DFT results

At the r2SCAN meta-GGA level, the (20-1) facet of Hf3OZr (space group Cm, monoclinic) shows a surface energy per unit area of 2.08 J m-2.

At the r2SCAN meta-GGA level, MgNi2Si2 (space group I4/mmm, tetragonal) shows a volume of 13.8 Å^3/atom.

At the r2SCAN meta-GGA level, the (0001) facet of hexagonal Mn5Si3 shows an E_ads(H) from r2SCAN of -0.71 eV, a r2SCAN Ead(NH2) of -0.76 eV and a r2SCAN adsorption energy of H relative to that of NH2 of 0.06 eV.

According to r2SCAN meta-GGA, Os3Th4 (space group I-43d, cubic) has a volume of 24.7 Å^3/atom.

According to r2SCAN meta-GGA, Mg2RhSi (space group P6_3/mmc, hexagonal) has a modulus of rigidity of 67 GPa and a Young's modulus (Y) of 164 GPa.

At the learned potential, on a structure that it relaxed and DFT didn't level, the (001) surface of CsNb2O5 (space group Pnma) (slab: large) shows a CO adsorption energy from a machine learning potential (structure relaxed with that potential, not DFT) of -0.26 eV.

At the r2SCAN+rVV10 level, beta-cadmium indium selenide (space group I-4, tetragonal) shows a calculated minimum direct energy gap of 1.38 eV. Measurements on CdIn2Se4 (I-4) find a smallest direct gap of 1.49 eV (β, absorption edge).

At the r2SCAN meta-GGA level, Pt12Th (space group I4/mmm, tetragonal) shows a calculated electronic band gap of 0.00 eV.

At the r2SCAN meta-GGA level, FeLaMoO6Sr (space group P2_1, monoclinic) shows a maximum magnetic moment on an individual atom of 3.67 μ_B, a saturation magnetic polarisation Js of 0.28 T, a magnitude of the spin polarization at the Fermi level of 100 % and an E(lowest non-FM order) − E(FM) of 8 meV per magnetic atom.

According to r2SCAN meta-GGA, the (0001) facet of N12Na3Ti8 (space group P-3m1, trigonal) has a workfunction of 1.52 eV.

At the r2SCAN+rVV10 level, RbPb4(AsO4)3 (space group P63) shows a B0 of 44 GPa.

According to r2SCAN meta-GGA, the He interstitial in cubic pyrochlore calcium pyrotantalate has a single-atom helium binding energy in the host of -1.07 eV, an excess volume of the cell with one added He atom over the pristine cell of 2.7 Å³ and a ΔM_tot of the cell on adding one He atom of 0.00 μ_B.

At the r2SCAN meta-GGA level, AsPdSe (space group P2_13, cubic) shows a modulus of rigidity of 40 GPa and a Young's modulus (Y) of 105 GPa.

At the r2SCAN+rVV10 level, the (110) facet of S5Te4 (space group C2, monoclinic) shows a surface energy per unit area of 0.20 J m-2.

According to rev-vdW-DF2, Cs3CuLi2S2Se (space group Pmma, orthorhombic) has a magnetic moment per atom of 0.00 Bohr magnetons per atom.

According to r2SCAN meta-GGA, CaF12Sn3 (space group C2/m, monoclinic) has a density of 3.51 g cm⁻³ and an E_coh of 4.35 eV per atom.

According to r2SCAN meta-GGA, Al16Cu12NaO48Th2Tl (space group Cmmm, orthorhombic) has a formation energy of -2.25 eV per atom.

At the HSE06 hybrid DFT level, GeSi6C7 (space group R3) shows a calculated minimum direct energy gap of 3.01 eV and a calculated fundamental gap including spin–orbit effects of 2.29 eV.

According to r2SCAN+U+rVV10, VO2F (vanadium dioxyfluoride) (space group P2_1/c, monoclinic) (without spin polarization) has a volume of 12.3 Å^3/atom.

At the r2SCAN meta-GGA level, NaMoO3 (space group Im-3) shows a volume of 11.3 Å^3/atom.

At the r2SCAN+rVV10 level, the (001) surface of Ga2GeSe4 (space group P21) shows a surface energy per unit area of 0.15 J m-2.

According to HSE06 hybrid DFT, Ca5Mg4N6 (space group C2/m, monoclinic) has a calculated electronic band gap of 3.07 eV.

According to r2SCAN+rVV10, AsK2P2 (space group Fmmm, orthorhombic) has a volume of 28.9 Å^3/atom.

According to revTPSS, Ir3NiZn4 (space group Im-3m, cubic) has a volume of 13.0 Å^3/atom.

According to DFT (PBEsol), the (11-23) facet of Al5GeP4 (space group R3m, rhombohedral) has a surface energy per unit area of 0.90 J m-2.

At the r2SCAN meta-GGA level, MnO4Zr (space group P2/c, monoclinic) shows a density of 5.66 g cm⁻³, an E_compound − E_competing phases of 45 meV per atom and an E_coh of 6.21 eV per atom.

At the r2SCAN+rVV10 level, Be2S3SeZn2 (space group P2_1, monoclinic) shows a modulus of rigidity of 47 GPa and a Young's modulus (Y) of 119 GPa.

According to r2SCAN meta-GGA, KLi5Nb6O12 (space group P6_3/mmc, hexagonal) has an elongation of the Wulff polyhedron of 1, a flatness of the equilibrium crystal shape of 3.38, a surface area fraction of the dominant form on the equilibrium crystal shape of 65 %, a Wulff-shape surface energy Σγ_hkl A_hkl/ΣA_hkl of 0.89 J m-2, a 5 nm particle formation energy of -2.458 eV per atom and a sphericity of the Wulff shape of 0.69.

At the r2SCAN meta-GGA level, GaNiSn (space group R-3m, rhombohedral) shows an orientationally averaged coefficient of linear thermal expansion αL at room temperature from fully quasiharmonic r²SCAN calculations of 16.9 10⁻⁶/K and a percentage of the positive CTE contribution offset by negative-Grüneisen modes at room temperature (r2SCAN) of 0.00 %.

According to r2SCAN+rVV10, CsS3Se3 (space group P-1, triclinic) has a formation energy of -0.33 eV per atom.

At the r2SCAN meta-GGA level, Al12BaCsLaLi4N16Sr (space group I-4, tetragonal) shows a formation energy of -1.30 eV per atom.

According to r2SCAN meta-GGA, the (10-1) facet of Ga16In7LaN24 (space group Pm, monoclinic) has a surface energy per unit area of 1.55 J m-2.